Simulation summary

product complex of the gas-phase reaction Ta(N(CH3)2)5 + SiH3OH → Ta(N(CH3)2)4(OSiH3) + HN(CH3)2, singlet; second reactant: a molecular model of a lone silanol, in its smallest model; surface modeled: silica by ωB97X-D3(BJ) -> molar entropy at 298 K and 1 bar referenced to the isolated reactants -188.9 J/(mol K), Hirshfeld charge of the first reactant fragment 0.19 e
product complex of the gas-phase ligand exchange Ta((CH3)3CN)(N(CH3)2)3 + Al(CH3)2Cl → Ta((CH3)3CN)(N(CH3)2)2Cl + Al(N(CH3)2)(CH3)2, S = 0 by ωB97X-D3(BJ) -> molar entropy at 298 K and 1 bar referenced to the isolated reactants -236.5 J/(mol K), N···Al separation in the additional bonding contact between the reactants 1.95 angstrom, N–Al Mayer BO (additional inter-reactant bond) 0.58, Hirshfeld charge of the first reactant fragment 0.26 e
product complex of the gas-phase abstraction Ru(Me-amd)2(CO)2 + OH → Ru(CH3NC(CH3)NCH2)(Me-amd)(CO)2 + H2O, doublet; Me-amd: N,N'-dimethylacetamidinate by ωB97X-D3(BJ) -> molar entropy at 298 K and 1 bar referenced to the isolated reactants -141.2 J/(mol K), Hirshfeld charge of the first reactant fragment 0.22 e, spin density summed over the first reactant's atoms 0.97
the reactant complex of the gas-phase protolysis Pt(CH3)Cp(OH)2 + H2O → PtCp(OH)3 + CH4, singlet by ωB97X-D3(BJ) -> molar entropy at 298 K and 1 bar referenced to the isolated reactants -136.3 J/(mol K), Hirshfeld charge of the first reactant fragment 0.09 e
reactant complex of the gas-phase oxidative addition Rh(Me-amd)(CO) + HI → RhH(Me-amd)I(CO), singlet; Me-amd: N,N'-dimethylacetamidinate by ωB97X-D3(BJ) -> molar entropy at 298 K and 1 bar referenced to the isolated reactants -139.2 J/(mol K), Hirshfeld charge of the first reactant fragment -0.19 e
reactant complex of the gas-phase oxidative addition Rh(hfac)(CO) + N2H4 → Rh(hfac)(NH2)2(CO), singlet; hfac: hexafluoroacetylacetonate by ωB97X-D3(BJ) -> molar entropy at 298 K and 1 bar referenced to the isolated reactants -169.6 J/(mol K), Hirshfeld charge of the first reactant fragment -0.26 e
the product complex of the gas-phase ligand exchange Hf(N(CH3)2)4 + AlI3 → Hf(N(CH3)2)3I + Al(N(CH3)2)I2, singlet by ωB97X-D3(BJ) -> molar entropy at 298 K and 1 bar referenced to the isolated reactants -243.6 J/(mol K), N···Al separation in the additional bonding contact between the reactants 1.91 angstrom, N–Al Mayer BO (additional inter-reactant bond) 0.70, Hirshfeld charge of the first reactant fragment 0.27 e
intermediate of the gas-phase ligand exchange W((CH3)3CN)2(N(CH3)2)2 + BH3 → WH((CH3)3CN)2(N(CH3)2) + BH2N(CH3)2, S = 0, new bonds formed and old bonds not yet broken by ωB97X-D3(BJ) -> molar entropy at 298 K and 1 bar referenced to the isolated reactants -171.4 J/(mol K), W···B separation in the additional bonding contact between the reactants 2.56 angstrom, W–B Mayer BO (additional inter-reactant bond) 0.23, Hirshfeld charge of the first reactant fragment 0.25 e
product complex of the gas-phase protolysis Rh(hfac)(CO)2 + H2O2 → Rh(OOH)(CO)2 + Hhfac, singlet; Hhfac: hexafluoroacetylacetone (enol), hfac: hexafluoroacetylacetonate by ωB97X-D3(BJ) -> molar entropy at 298 K and 1 bar referenced to the isolated reactants -155.2 J/(mol K), Hirshfeld charge of the first reactant fragment 0.02 e
gas-phase adduct of ReCl5 with SiH2Cl2 preceding the silylation step that forms Re(SiHCl2)Cl4 and HCl, total spin 1 by ωB97X-D3(BJ) (ωB97X-V for some structures) -> molar entropy at 298 K and 1 bar referenced to the isolated reactants -135.9 J/(mol K)
an intermediate of the gas-phase reaction CoCp(CO)2 + Si(OH)(OSiH3)3 → Co(OH)(CO)2 + Si(OSiH3)3(cyclo[CHCHCHCHCH]), singlet, with both the old and the new bonds, off the path; second reactant: a molecular model of a lone silanol; surface modeled: silica by ωB97X-D3(BJ) -> molar entropy at 298 K and 1 bar referenced to the isolated reactants -256.6 J/(mol K), Hirshfeld charge of the first reactant fragment 0.39 e
the product complex of the gas-phase ligand exchange RuHCl(CO)3 + SiH4 → RuH2(CO)3 + SiH3Cl, singlet by ωB97X-D3(BJ) -> molar entropy at 298 K and 1 bar referenced to the isolated reactants -154.1 J/(mol K), Ru···Si separation in the additional bonding contact between the reactants 2.48 angstrom, Ru–Si Mayer BO (additional inter-reactant bond) 0.62, Ru···H separation in the additional bonding contact between the reactants 1.71 angstrom, Ru–H Mayer BO (additional inter-reactant bond) 0.44, Hirshfeld charge of the first reactant fragment 0.02 e
intermediate of the gas-phase silylation Cu(dmap)2 + SiHCl3 → Cu(SiCl3)(dmap) + Hdmap, doublet, whose only reacting bonds are the old Cu-O and the new H-O; Hdmap: 1-dimethylamino-2-propanol, dmap: 1-dimethylamino-2-propoxide by ωB97X-D3(BJ) -> molar entropy at 298 K and 1 bar referenced to the isolated reactants -173.5 J/(mol K), Cu···Cl separation in the additional bonding contact between the reactants 2.69 angstrom, Cu–Cl Mayer BO (additional inter-reactant bond) 0.26, Hirshfeld charge of the first reactant fragment 0.43 e, spin density summed over the first reactant's atoms 1.00
product complex of the gas-phase ligand exchange Sc(N(CH3)2)3 + Si2H6 → ScH(N(CH3)2)2 + CH3N(CH3)SiH2SiH3, S = 0 by ωB97X-D3(BJ) -> molar entropy at 298 K and 1 bar referenced to the isolated reactants -177.6 J/(mol K), Hirshfeld charge of the first reactant fragment 0.12 e
reactant complex of the gas-phase abstraction MoCp2Cl2 + SiH3 → MoCp2Cl + SiH3Cl, multiplicity = 2 by ωB97X-D3(BJ) -> molar entropy at 298 K and 1 bar referenced to the isolated reactants -136.7 J/(mol K), Hirshfeld charge of the first reactant fragment 0.15 e, spin density summed over the first reactant's atoms 0.10
pre-reactive complex for the protonolysis reaction Rh(NH2)2F4 + NH3 → Rh(NH2)3F3 + HF in the gas phase, quartet spin state by ωB97X-D3(BJ) -> molar entropy at 298 K and 1 bar referenced to the isolated reactants -127.7 J/(mol K), F···N separation in the additional bonding contact between the reactants 2.18 angstrom, F–N Mayer BO (additional inter-reactant bond) 0.25, Hirshfeld charge of the first reactant fragment -0.42 e, spin density summed over the first reactant's atoms 2.18
pre-reaction complex of the gas-phase oxidative addition Co(CO)3 + CH4 → CoH(CH3)(CO)3, multiplicity = 2 by ωB97X-D3(BJ) -> molar entropy at 298 K and 1 bar referenced to the isolated reactants -108.5 J/(mol K), Hirshfeld charge of the first reactant fragment -0.12 e, spin density summed over the first reactant's atoms 0.95
reactant complex of the gas-phase protolysis MoH2(EtCp)2 + HI → MoH2(EtCp)I + EtCpH, singlet; EtCpH: 1-ethylcyclopentadiene by ωB97X-D3(BJ) -> molar entropy at 298 K and 1 bar referenced to the isolated reactants -143.7 J/(mol K), Hirshfeld charge of the first reactant fragment 0.10 e
intermediate of the gas-phase reaction Hf(N(CH3)2)4 + Si(NH2)4 → Hf(N(CH3)2)3(NH2) + Si(NH2)3(N(CH3)2), singlet, with both the old and the new bonds; second reactant: a molecular model of an amino group; surface modeled: silicon nitride by ωB97X-D3(BJ) -> molar entropy at 298 K and 1 bar referenced to the isolated reactants -237.6 J/(mol K), Hf···N separation in the additional bonding contact between the reactants 2.42 angstrom, Hf–N Mayer BO (additional inter-reactant bond) 0.39, Hirshfeld charge of the first reactant fragment -0.06 e
pre-reactive complex for the protonolysis reaction MoO2(OH)Cl + H2O → MoO2(OH)2 + HCl in the gas phase, S = 0 by ωB97X-D3(BJ) -> molar entropy at 298 K and 1 bar referenced to the isolated reactants -142.5 J/(mol K), Hirshfeld charge of the first reactant fragment -0.15 e
GaF3·HN(CH3)2 adduct preceding gas-phase protolysis to Ga(N(CH3)2)F2 and HF, S = 0 by ωB97X-D3(BJ) -> molar entropy at 298 K and 1 bar referenced to the isolated reactants -158.6 J/(mol K), Hirshfeld charge of the first reactant fragment -0.39 e
reactant complex of the gas-phase ligand exchange Co(acac)2 + SiH2I2 → Co(acac)I + SiH2IOC(CH3)(CHC(CH3)(O)), quartet; acac: acetylacetonate by ωB97X-D3(BJ) -> molar entropy at 298 K and 1 bar referenced to the isolated reactants -164.4 J/(mol K), Hirshfeld charge of the first reactant fragment 0.05 e, spin density summed over the first reactant's atoms 3.00
product complex of the gas-phase ligand exchange Ru(acac)3 + BH3 → RuH(acac)2 + BH2OC(CH3)(CHC(CH3)(O)), doublet; acac: acetylacetonate by ωB97X-D3(BJ) -> molar entropy at 298 K and 1 bar referenced to the isolated reactants -148.9 J/(mol K), Hirshfeld charge of the first reactant fragment 0.23 e, spin density summed over the first reactant's atoms 1.01
the product complex of the gas-phase protolysis Mo((CH3)3CN)2(N(CH3)2)2 + N2H4 → Mo((CH3)3CN)2(N(CH3)2)(NH2NH) + HN(CH3)2, singlet by ωB97X-D3(BJ) -> molar entropy at 298 K and 1 bar referenced to the isolated reactants -206.6 J/(mol K), Hirshfeld charge of the first reactant fragment 0.08 e
the product complex of the gas-phase protolysis Ta(CH3O)5 + HCOOH → Ta(CH3O)4(HCOO) + CH3OH, singlet by ωB97X-D3(BJ) -> molar entropy at 298 K and 1 bar referenced to the isolated reactants -184.3 J/(mol K), Hirshfeld charge of the first reactant fragment 0.15 e
reactant complex of the gas-phase reaction Ru(acac)2(CO) + cyclo[NHSiH2NHSiH2] → RuH(cyclo[NSiH2NHSiH2])(acac)2(CO), singlet; second reactant: a molecular model of a silazane ring of two Si; surface modeled: silicon nitride; acac: acetylacetonate by ωB97X-D3(BJ) (remark: a structure keeps a stray imaginary mode) -> molar entropy at 298 K and 1 bar referenced to the isolated reactants -178.7 J/(mol K)
intermediate of the gas-phase ligand exchange Sc(acac)3 + AlH3 → ScH(acac)2 + AlH2(acac), singlet, with both the old and the new bonds, off the path; acac: acetylacetonate by ωB97X-D3(BJ) -> molar entropy at 298 K and 1 bar referenced to the isolated reactants -166.6 J/(mol K), Sc···Al separation in the additional bonding contact between the reactants 3.07 angstrom, Sc–Al Mayer BO (additional inter-reactant bond) 0.17, Hirshfeld charge of the first reactant fragment 0.21 e
gas-phase pre-insertion complex of RuCl2(CO)3 and SiF2 leading to Ru(SiClF2)Cl(CO)3, S = 0 by ωB97X-D3(BJ) -> molar entropy at 298 K and 1 bar referenced to the isolated reactants -177.6 J/(mol K), Ru···F separation in the additional bonding contact between the reactants 2.15 angstrom, Ru–F Mayer BO (additional inter-reactant bond) 0.25, Hirshfeld charge of the first reactant fragment 0.15 e
SnCl4·HN(CH3)2 adduct preceding gas-phase protolysis to Sn(N(CH3)2)Cl3 and HCl, S = 0 by ωB97X-D3(BJ) -> molar entropy at 298 K and 1 bar referenced to the isolated reactants -163.3 J/(mol K), Hirshfeld charge of the first reactant fragment -0.26 e
intermediate structure along the reaction coordinate for gas-phase BCl3 addition to CrO2Cl2 yielding CrO(BCl2O)Cl3, S = 0, new bonds formed and old bonds not yet broken by ωB97X-D3(BJ) -> molar entropy at 298 K and 1 bar referenced to the isolated reactants -163.9 J/(mol K), Hirshfeld charge of the first reactant fragment 0.08 e
pre-reaction complex of the gas-phase oxidative addition Rh(CH2CHCH2)(CO) + SiH2Cl2 → Rh(CH2CHCH2)(SiH2Cl)Cl(CO), S = 0 by ωB97X-D3(BJ) -> molar entropy at 298 K and 1 bar referenced to the isolated reactants -173.3 J/(mol K), Rh···H separation in the additional bonding contact between the reactants 1.59 angstrom, Rh–H Mayer BO (additional inter-reactant bond) 0.61, Hirshfeld charge of the first reactant fragment 0.17 e
the product complex of the gas-phase ligand exchange Ti(C2H5)Cl3 + Zn(C2H5)2 → Ti(C2H5)2Cl2 + Zn(C2H5)Cl, singlet by ωB97X-D3(BJ) -> molar entropy at 298 K and 1 bar referenced to the isolated reactants -180.4 J/(mol K), Cl···Zn separation in the additional bonding contact between the reactants 2.29 angstrom, Cl–Zn Mayer BO (additional inter-reactant bond) 0.55, Hirshfeld charge of the first reactant fragment -0.19 e